First-principles data

Zn2SnO4 (P4122) with W on 25% of the Sn sites (3.1×10²¹ cm⁻³), periodic array of neutral dopants, at the undoped r2SCAN lattice, site symmetry 2
functional: r²SCAN
remark: not checked against measurements
mean radius R$_1$ of the first coordination shell of W: 2.049 Å
d$_{min}$(W–NN): 1.986 Å
max. W NN distance: 2.092 Å
deviation of the tungsten position from the ideal site: 0.00 Å
magnetic moment per impurity atom: 1.95 Bohr magnetons
average distance from the original host atom to its nearest neighbors before substitution: 2.076 Å